DFT results

1. SiHMe3 adsorbed on fluorinated α-Al2O3(0001), with 15.3 bridging F per nm², coverage 0.73 per nm², intact: r2SCAN+rVV10 (remark: not checked against measurements) adsorption energy (negative if bound) -0.27 eV
2. PH3 adsorbed on α-cristobalite SiO2(101) with 4.9 F per nm², coverage 0.61 per nm², intact: HSE06-D3//r2SCAN+rVV10 (remark: not checked against measurements) adsorption energy (negative if bound) -0.28 eV